DFT results

- monoclinic rubidium sodium zinc sulfide RbNaZnS2 (C2/c), Cu(Zn) defect, 1/6 substitution: DFT (LDA) (remark: doubtful: it includes the strain energy of another functional's geometry) substitution energy 1.79 eV
- monoclinic Ti (C2/m), Ta(Ti) defect (site 1 of 2), 1/36 substitution: OFR2 (remark: doubtful: it includes the strain energy of another functional's geometry) substitution energy 0.21 eV
- HfTiGe4 (C2/m), Ta substituting for Ti, 1 in 6: hybrid DFT (HSE06) (remark: doubtful: it includes the strain energy of another functional's geometry) substitution energy 0.04 eV
- tetragonal Sr2PdGa10 intermetallic (I4/mmm), Na(Sr) defect, 1/4 substitution: DFT (PBEsol) (remark: doubtful: it relaxed to a cell whose proportions differ from the given one's by over 8%) substitution energy 1.69 eV
- SnGeSe2, Bi(Se) defect (next to 2 Ge and 1 Sn) in a sheet, 1/16 substitution: SG4 (remark: doubtful) substitution energy 1.39 eV
- orthorhombic niobium titanium silicide NbTi5Si6 (Immm), As(Si) defect (site 1 of 3), 1/12 substitution: WC (remark: doubtful: it includes the strain energy of another functional's geometry) substitution energy 0.14 eV
- cubic lanthanum antimonide La3Sb (Pm-3m), Ga(Sb) defect, 1/8 substitution: DFT (r2SCAN) substitution energy 1.74 eV
- hexagonal iron aluminum germanide Fe3Al2Ge (P6_3/mmc), Cu(Fe) defect, 1/18 substitution: r2SCAN+rVV10 (remark: doubtful: it includes the strain energy of another functional's geometry) substitution energy 0.40 eV
- ScAsTe (P4/nmm), Ge substituting for As, 1 in 8: DFT (PBEsol) (remark: doubtful) substitution energy 0.34 eV
- GaAl2P2Sb (I-4m2), Hg substituting for Ga, 1 in 5: r2SCAN+D3(BJ) substitution energy 1.57 eV
- rhombohedral barium magnesium zinc germanide BaMg2Zn2Ge2 (R-3m), Si(Ge) defect, 1/8 substitution: hybrid DFT (HSE06) substitution energy 0.39 eV
- triclinic Ga3Al5P4As4 (P1), Si(Ga) defect (site 3 of 3), 1/6 substitution: DFT (PBEsol) (remark: doubtful) substitution energy 1.23 eV
- monoclinic Ga2S3 (Cc), Li(Ga) defect (site 1 of 2), 1/24 substitution: GAM (remark: doubtful: it includes the strain energy of another functional's geometry) substitution energy 1.61 eV
- Hf2Pt3Ni3 (P63/mmc), Y substituting for Hf (site 2 of 2), 1 in 12: rVV10 (remark: doubtful: it includes the strain energy of another functional's geometry) substitution energy 0.28 eV
- InGaSTe (P-6m2), P substituting for Te, 1 in 8: PET-OMat-S+D3(BJ) (machine-learned potential) substitution energy 0.81 eV
- trigonal palladium gold selenide Pd2AuSe3 (P-3m1), Bi(Au) defect, 1/6 substitution: PET-OMAD-S (machine-learned potential) substitution energy -1.07 eV
- Hf4Co7Ge6 (Im-3m), In substituting for Hf, 1 in 8: DFT (PBEsol) substitution energy 2.61 eV
- MgSnO2 (Pmm2), Ge substituting for Sn (site 1 of 2), 1 in 6: TPSS (remark: doubtful: it includes the strain energy of another functional's geometry) substitution energy 0.77 eV
- monoclinic Pb4Sn3S5Se2 (Cm), Ge(Sn) defect (site 1 of 3), 1/9 substitution: hybrid DFT (HSE06) (remark: doubtful: it includes the strain energy of another functional's geometry) substitution energy 0.51 eV
- PbSnSSe (Cm), P substituting for S (site 1 of 2), 1 in 9: DFT (r2SCAN) (remark: doubtful) substitution energy 1.30 eV
- cubic beryllium zinc telluride Be3ZnTe4 (P-43m), Au(Be) defect, 1/12 substitution: SOGGA (remark: doubtful: it includes the strain energy of another functional's geometry) substitution energy 1.14 eV
- Ruddlesden-Popper Ba2SnO4, Ti(Sn) defect, 1/5 substitution: DFT (r2SCAN) substitution energy -4.60 eV
- 1T-TiS2 (P-3m1), La(Ti) defect, 1/9 substitution: r2SCAN+rVV10 substitution energy 0.67 eV
- tetragonal Ti4IrCo intermetallic (P4/mmm), Mg(Ti) defect (next to 4 Co, 1 Ir and 9 Ti), 1/16 substitution: DFT (PBEsol) substitution energy 1.47 eV
- monoclinic Ba2GeSe4 (P2_1/m), Te(Se) defect (site 2 of 3), 1/16 substitution: MACE-MPA-0 (machine-learned potential) substitution energy 0.48 eV
- trigonal Sn4AsTe7 (P-3m1), S(Te) defect (site 4 of 4), 1/21 substitution: DFT (r2SCAN) (remark: doubtful: it includes the strain energy of another functional's geometry) substitution energy 0.20 eV
- cubic CoAsTe (P2_13), Se(As) defect, 1/16 substitution: hybrid DFT (HSE06) (remark: doubtful: it includes the strain energy of another functional's geometry) substitution energy 0.41 eV
- monoclinic ScPdGa4 intermetallic (P2_1/m), Ge(Ga) defect (5-fold site), 1/16 substitution: hybrid DFT (HSE06) substitution energy 0.57 eV
- CaF2-type PtAl2, Ga(Pt) defect, 1/16 substitution: hybrid DFT (HSE06) (remark: doubtful) substitution energy 2.37 eV
- tetragonal Ti2VAu intermetallic (P4_2/mmc), W(Ti) defect, 1/16 substitution: PET-OMat-S (machine-learned potential) substitution energy 0.81 eV
- NaHS (R3m), Sb substituting for S, 1 in 12: mBEEF (remark: doubtful: it includes the strain energy of another functional's geometry) substitution energy 3.50 eV
- WFeCo2 (P4/mmm), Zn substituting for Fe, 1 in 8: DFT (PBEsol) substitution energy 0.70 eV